cristobalite-He II (HeSiO₂) | HSE06 | calculated minimum direct band gap 8.81 eV | calculated band gap with SOC 8.80 eV
CaCoSi3 (I4mm) | r²SCAN | real permittivity ε′ at 633 nm -0.50 | absorptive part ε_2 of the complex permittivity for 633 nm light 19